formula	system	functional	remark	shift of the highest occupied level from its position in the polar Pca2_1 phase, using anion alignment [eV]	conduction-band offset relative to the polar Pca21 phase (anion-aligned) [eV]
antipolar orthorhombic Pbca ZrO2 with cation fractions of 3.12% calcium and 3.12% tungsten	stress-free, Zr30CaWO64 SQS supercell, one configuration	HSE06 on r²SCAN+rVV10 geometries	not checked against measurements	-0.13	-0.06
O-deficient, K-doped monoclinic ZrO2 (P21/c), 6.25% of cation sites holding K and 4.69% of O sites empty for charge neutrality	stress-free, Zr30K2O61 SQS supercell, one configuration	HSE06 on r²SCAN+rVV10 geometries	not checked against measurements; a more distorted form of the stress-free polar phase is lower	-0.03	-0.14
t-phase ZrO2 (space group P42/nmc) with 6.25 cation% Ba and 12.5 cation% Nb	stress-free, Zr26Nb4Ba2O64 SQS supercell, one configuration	HSE06 on r²SCAN+rVV10 geometries	not checked against measurements; the tetragonal cell is distorted, and is tetragonal only on average	-0.30	0.14
antipolar orthorhombic (Pbca) HfO2 with Mg on 3.12% of the cation sites and W on 3.12% of the cation sites	stress-free, one quasi-random Hf30MgWO64 cell	HSE06 on r²SCAN+rVV10 geometries	not checked against measurements	-0.14	-0.04
t-Hf0.5Zr0.5O2:Ho (P42/nmc) with 18.8% Ho on the cation sublattice and 4.69% charge-compensating V_O on the O sublattice	stress-free, Hf13Zr13Ho6O61 SQS supercell, one configuration	HSE06 on r²SCAN+rVV10 geometries	not checked against measurements; the polar phase is strongly distorted; a more distorted form of the stress-free polar phase is lower; the tetragonal cell is distorted, and is tetragonal only on average; nearer to cubic than to tetragonal; 4f levels left out	-0.02	0.24
t-phase HfO2 (space group P42/nmc) with 6.25 cation% Sr and 6.25 cation% W	stress-free, Hf28Sr2W2O64 SQS supercell, one configuration	HSE06 on r²SCAN+rVV10 geometries	not checked against measurements; the tetragonal cell is distorted, and is tetragonal only on average	0.11	0.35
S-doped monoclinic Hf0.5Zr0.5O2 (P21/c) with S on 1.56% of anion sites	stress-free, Hf16Zr16O63S SQS supercell, one configuration	HSE06 on r²SCAN+rVV10 geometries	not checked against measurements	-0.02	-0.20
t-HfO2 (space group P42/nmc) with 3.12% Mg on cation sites, 1.56% compensating V_O and 1.56% uncompensated V_O, each per O site	stress-free, Hf31MgO62 SQS supercell, one configuration	HSE06 on r²SCAN+rVV10 geometries	not checked against measurements; the tetragonal cell is distorted, and is tetragonal only on average	0.54	0.30
antipolar Pbca phase of HfO2 with 12.5% of the cations replaced by Y, another 6.25% by Ti and 3.12% of the O atoms removed for charge compensation	stress-free, Hf26Y4Ti2O62 SQS supercell, one configuration	HSE06 on r²SCAN+rVV10 geometries	not checked against measurements; the polar phase is strongly distorted	-0.07	-0.28
nonpolar orthorhombic Pbcn ZrO2 co-doped with 6.25% Sc on the cation sublattice and 3.12% Cl on the anion sublattice	stress-free, Zr30Sc2O62Cl2 SQS supercell, one configuration	HSE06 on r²SCAN+rVV10 geometries	not checked against measurements	-0.28	0.18